Calculated properties

At the DFT (PBE) level, Ta3Nb2Ru5 in P2/m (+6.75% shear strain between [001] and [010]) shows a near-Fermi-level density of states (DOS, window half-width ≈ 0.2 eV) of 0.612 states/eV per atom, an energy difference ΔE with respect to the unstrained lattice of 22.62 meV per atom and a σ_shear of 6.724 GPa.
At the DFT (PBEsol) level, Ti2TaNi2PdGe3 in Amm2 (+0.75% biaxial strain in the (001) plane) (remark: doubtful: the average over energy may be far from the value at the Fermi level itself, and can even change the other way) shows a near-Fermi-level density of states (DOS, window half-width ≈ 0.2 eV) of 0.533 states/eV per atom.
At the DFT (PBE) level, TaNbCN in P3m1 shows a near-Fermi-level density of states (DOS, window half-width ≈ 0.2 eV) of 0.394 states/eV per atom and a Fermi velocity averaged over the Fermi surface of 4.628 10⁵ m/s.
According to DFT (PBEsol), ordered Co2Hf0.5Zr0.5Si2 in Cmmm (-1.5% biaxial strain in the (001) plane) (remark: doubtful: the k-mesh, or the interpolation on it, may be too coarse) has a near-Fermi-level density of states (DOS, window half-width ≈ 0.2 eV) of 0.532 states/eV per atom.
According to DFT-LDA, Sn4SiC3 in P3m1 has a near-Fermi-level density of states (DOS, window half-width ≈ 0.2 eV) of 0.317 states/eV per atom.
According to rev-vdW-DF2, Co2PCl in R3m (at 4 GPa) has a near-Fermi-level density of states (DOS, window half-width ≈ 0.2 eV) of 0.470 states/eV per atom, a Fermi velocity averaged over the Fermi surface of 2.637 10⁵ m/s, a spin polarization near the Fermi level of -15.97 % and a maximum spin magnetic moment on a single atom of 1.480 μ_B.
At the DFT-LDA level, B2 NiAl in Pm-3m shows a near-Fermi-level density of states (DOS, window half-width ≈ 0.2 eV) of 0.396 states/eV per atom and a Fermi velocity averaged over the Fermi surface of 7.241 10⁵ m/s.
According to SCAN, ordered Si2.5Ge0.5C2 in I-4m2 (+1.5% uniaxial strain along [001], other dimensions held) has a near-Fermi-level density of states (DOS, window half-width ≈ 0.2 eV) of 0.143 states/eV per atom.
According to DFT (PBEsol), AuNi3Ag2Sn2 in Pmm2 has a near-Fermi-level density of states (DOS, window half-width ≈ 0.2 eV) of 0.560 states/eV per atom.
At the optB88-vdW level, TiHfSiN in R3m shows a near-Fermi-level density of states (DOS, window half-width ≈ 0.2 eV) of 0.546 states/eV per atom and a Fermi velocity averaged over the Fermi surface of 4.652 10⁵ m/s.
According to DFT (PBEsol), γ-TiH in P42/mmc (+3% biaxial strain in the (001) plane, other dimensions held) has a near-Fermi-level density of states (DOS, window half-width ≈ 0.2 eV) of 0.603 states/eV per atom, a Fermi velocity averaged over the Fermi surface of 2.424 10⁵ m/s, an energy difference ΔE with respect to the unstrained lattice of 14.90 meV per atom and a mean in-plane normal stress in the tension-positive convention of 7.754 GPa.
According to r2SCAN meta-GGA, TiTaC2 in R-3m (-0.5% biaxial strain in the (0001) plane) has a near-Fermi-level density of states (DOS, window half-width ≈ 0.2 eV) of 0.278 states/eV per atom and a Fermi velocity averaged over the Fermi surface of 7.311 10⁵ m/s.
At the r2SCAN meta-GGA level, CuSe in P4/nmm shows a near-Fermi-level density of states (DOS, window half-width ≈ 0.2 eV) of 0.674 states/eV per atom and a Fermi velocity averaged over the Fermi surface of 4.769 10⁵ m/s.
At the DFT (PBEsol) level, ordered W0.5Mo0.5 in Cmmm (+2% biaxial strain in the (001) plane) (remark: doubtful: the k-mesh, or the interpolation on it, may be too coarse) shows a near-Fermi-level density of states (DOS, window half-width ≈ 0.2 eV) of 0.531 states/eV per atom.
According to WC, C15 NbCr2 (+3% biaxial strain in the (001) plane, other dimensions held) has a near-Fermi-level density of states (DOS, window half-width ≈ 0.2 eV) of 1.150 states/eV per atom.
According to DFT (PBE), Mn2Fe3PdNi4 in P4mm has a near-Fermi-level density of states (DOS, window half-width ≈ 0.2 eV) of 0.782 states/eV per atom, a spin polarization near the Fermi level of -50.89 % and a maximum spin magnetic moment on a single atom of 3.525 μ_B.
According to PW91, Ru5Ni2Pt in Pm (at 6 GPa) has a near-Fermi-level density of states (DOS, window half-width ≈ 0.2 eV) of 1.281 states/eV per atom.
At the DFT-LDA level, a two-dimensional structure of ordered NbMoS2.5Se1.5 shows a near-Fermi-level density of states (DOS, window half-width ≈ 0.2 eV) of 0.576 states/eV per atom.
At the DFT (PBE) level, MgAg2In in Fm-3m (on the lattice of MgAg2Cd) shows a near-Fermi-level density of states (DOS, window half-width ≈ 0.2 eV) of 0.206 states/eV per atom and a Fermi velocity averaged over the Fermi surface of 14.25 10⁵ m/s.
According to DFT (PBE), Zn5Ge in R32 (+2.25% biaxial strain in the (0001) plane, other dimensions held) has a near-Fermi-level density of states (DOS, window half-width ≈ 0.2 eV) of 0.247 states/eV per atom and a mean in-plane normal stress in the tension-positive convention of 3.545 GPa.
At the SCAN level, Ni2SSe in P-6m2 (at 1.5 GPa) shows a near-Fermi-level density of states (DOS, window half-width ≈ 0.2 eV) of 0.591 states/eV per atom and a Fermi velocity averaged over the Fermi surface of 3.866 10⁵ m/s.
At the DFT (PBEsol) level, Ti3MoSi3Ge in Pm (-2% uniaxial strain along [100]) (remark: doubtful: it relaxed to a cell whose proportions differ from the given one's by over 8%) shows a near-Fermi-level density of states (DOS, window half-width ≈ 0.2 eV) of 0.586 states/eV per atom, an energy difference ΔE with respect to the unstrained lattice of 3.132 meV per atom and a tension-positive uniaxial stress of -3.290 GPa.
At the DFT (PBEsol) level, WMoIrCoCu4 in Amm2 shows a near-Fermi-level density of states (DOS, window half-width ≈ 0.2 eV) of 0.960 states/eV per atom.
According to DFT-LDA, SbGaSe2Te in Pm has a near-Fermi-level density of states (DOS, window half-width ≈ 0.2 eV) of 0.319 states/eV per atom.